First-principles data

Compound	Space group	System	Theory	Remark	Result
isolated neutral Cl–As diatomic system	-	pair energy minus the sum of the isolated-atom energies, lowest state found	scalar-relativistic LDA	not checked against measurements	interaction energy (1.1 Å apart) 60.52 eV; interaction energy (1.2 Å apart) 37.84 eV; interaction energy (1.3 Å apart) 22.56 eV; interaction energy (1.4 Å apart) 12.44 eV; interaction energy (1.5 Å apart) 5.862 eV; interaction energy (1.6 Å apart) 1.648 eV
bcc Mo(110) / C11b MoSi2(110) junction	-	stack order bottom → top, 10:4 coincidence-lattice match, strained by at most 0.7%, twist angle 4° between consecutive crystals' close-packed rows	r²SCAN	this method missed its lab check; an idealized interface	work of adhesion (between the lower Mo and the upper MoSi2) 4.27 J/m²
NO on the (211) surface of rhodium	-	-	rev-vdW-DF2	this method missed its lab check on binding energies	harmonic free energy of adsorption at 10 Pa (200 °C) -1.69 eV; harmonic free energy of adsorption at 10 Pa (300 °C) -1.44 eV; harmonic free energy of adsorption at 10 Pa (400 °C) -1.21 eV
bond-breaking step Si$_{2}$H$_{6}$* → SiH$_{3}$SiH$_{2}$* + H* on oxygen-precovered ruthenium (0001), 5.9 O nm⁻²	-	A = 1.02 nm²	rev-vdW-DF2	this method missed its lab check on clean surfaces' barriers	energy of the transition state relative to the gas-phase reactant -3.93 eV
LiAl	Fd-3m, cubic	lithium-on-aluminum-site plus aluminum monovacancy pair	GGA-PBEsol	the same calculation in r2SCAN missed its lab check on diffusion in compounds; its lowest form is Li vacancy plus 2 × Li on Al's site	migration barrier 1.10 eV; migration barrier counted from the lowest metastable state on its path 0.95 eV; saddle-point energy relative to the unreconstructed defect 0.78 eV
amorphous InGaZnO$_{4}$ with a surface OH concentration of 6.9 per nm²	-	reaction O-H* + O-Zr(C5H5)(NMe2)2* → (O)2Zr(C5H5)(NMe2)* + HNMe2 (later ligand exchange; following O-H* + ZrCp(NMe2)3 → O-Zr(C5H5)(NMe2)2* + HNMe2; the grafted Zr is bonded to two O of the surface), surface supercell of 1.16 nm²	transition-state theory on r²SCAN+rVV10	this method missed its lab check on barriers; a higher saddle may lie on the way; may be largely strain; one patch of a glass that a learned potential made; the products lie above the transition state	log10 of the rate constant of crossing the barrier in s⁻¹ (100 °C) 3.8; log10 of the rate constant of crossing the barrier in s⁻¹ (200 °C) 5.7; log10 of the rate constant of crossing the barrier in s⁻¹ (300 °C) 6.9; log10 of the rate constant of crossing the barrier in s⁻¹ (400 °C) 7.7
single Ti atom on freestanding 1T-ZrS$_{2}$ monolayer with two S vacancies at nearest sites on opposite faces	-	-	rev-vdW-DF2 on r²SCAN+rVV10 geometries	the same calculation in r2SCAN+rVV10 missed its lab check; includes a lasting relaxation of the sheet; the empty opening is metastable	binding energy (at its deepest site, against the free atom, positive if bound) 5.30 eV; energy relative to the free atom (at the transition state for passing through) -3.65 eV; energy relative to an adatom on the pristine sheet (at its deepest site) -0.13 eV; energy relative to an adatom on the pristine sheet (at the transition state for passing through) 1.52 eV
atomic Cl adsorbed on amorphous SiO2 with 4.1 Si-CH3 per nm²	-	coverage 0.69 per nm²	ωB97M-V//r²SCAN+rVV10	not checked against measurements; one small patch, and a learned potential made the glass; at best metastable, as a reacted form is lower in r2SCAN+rVV10	adsorption energy (negative if bound) -0.24 eV; adsorption energy (against half a free Cl2 molecule) 1.01 eV
α-V$_{2}$C	-	r2SCAN-optimized geometry with lattice parameters a < c < b	LAK	-	ballistic conductance per area (across the (111) plane) 0.376 ×10¹⁵ S/m²
CsCl-structured NiAl(110) dosed with 6.5 N atoms per nm² at random positions and annealed	-	arithmetic mean, n = 2 samples, simulation cell 93 Å² in area	PBEsol + Boltzmann transport	the same calculation in r2SCAN missed its lab check on pure metals; some of the deposited atoms didn't stay	diffuseness 1 - p of electron scattering (share of drift momentum lost, 0 if specular) 0.881; added resistivity times thickness per surface of a thick film (averaged over current directions) 12.13 μΩ cm nm; added resistivity times thickness per surface of a thick film (current along [001]) 9.23 μΩ cm nm; added resistivity times thickness per surface of a thick film (current along [1-10]) 15.04 μΩ cm nm
the reaction TaBr5(g) + 9/2 SiH3N(CH3)2(g) → TaSi2(s) + 9/2 CH3NCH2(g) + 5/2 SiBr2(g) + 9 H2(g)	-	-	ωB97M-V with measured sublimation enthalpies and rev-vdW-DF2's formation energy of the solid	this method missed its lab check	reaction enthalpy at 298 K 7.51 eV
SiH$_{2}$OCH(CH$_{2}$N(CH$_{3}$)$_{2}$)(CH$_{3}$)* on NiSi$_{2}$(111) (Si-terminated)	-	-	rev-vdW-DF2	-	shortest bond from adsorbate N to surface Si 2.17 Å; shortest bond from adsorbate Si to surface Si 2.35 Å; C-C bond length within the adsorbate 1.52 Å; longest C-N bond length within the adsorbate 1.50 Å; C-O bond length within the adsorbate 1.43 Å; O-Si bond length within the adsorbate 1.68 Å